Computed values

r2SCAN+D3(BJ)-ATM run on KClF2(11-20) surface (space group R-3m, rhombohedral), 10.8 Å thin film finished: γ_surf = 0.23 J m⁻²
r2SCAN run on RuCo2Al (space group Fm-3m), (110) surface, 4.1 Å film (remark: doubtful) finished: work function = 4.75 eV
r2SCAN run on Na3NpO4 (space group Fmmm, orthorhombic), F dopant on an O site (site 2 of 3), 1 out of 16 (remark: doubtful: it includes the strain energy of another functional's geometry) finished: energy of substitution = -0.59 eV
rev-vdW-DF2 run on TiCoSi (space group P-62m, hexagonal), In dopant on a Ti site, 1 out of 9 (remark: doubtful: the average over energy may be far from the value at the Fermi level itself, and can even change the other way) finished: density of states within about 0.4 eV of the Fermi energy = 0.743 states/eV per atom
HSE06 run on MgSc3Ni8 (space group Cm, monoclinic), Pd dopant on a Ni site (site 1 of 4), 1 out of 24 finished: density of states within about 0.4 eV of the Fermi energy = 0.498 states/eV per atom
PBEsol run on CdHgTe2 (space group P3m1), (11-20) surface, 11.5 Å film finished: VBM depth below vacuum = 5.13 eV
r2SCAN run on ScRhGe(010) surface (space group Pnma, orthorhombic), 8.2 Å thin film finished: calculated band gap = 0.00 eV
PBEsol run on Pd3AsSe (space group C2/m) finished: lowest zone-center optical phonon frequency (negative if imaginary) = 46.13 cm^-1